Calculated properties

Ru thermal ALD on Ru(10-15) with Ru(Me-amd)2(CO)2 as the precursor and CH3OH as the co-reactant, doses: 10 Pa for 2 s then 100 Pa for 10 s, with 5 s purges, Me-amd: N,N'-dimethylacetamidinate by a mean-field microkinetic model on rev-vdW-DF2 (worse than guessing on published processes) (remark: this model missed its lab check; every site acts as a step edge in the model; the precursor already loosens a ligand as it lands; the model has no sink for the precursor's carbon, so any that stays limits growth; no growth of Ru, with solid C favoured; that may be false, as this functional puts deposition too far uphill) -> net Ru deposition per ALD cycle at 200 °C 0.10 atoms/nm², net Ru deposition per ALD cycle at 300 °C 0.059 atoms/nm², net Ru deposition per ALD cycle at 400 °C 0.080 atoms/nm²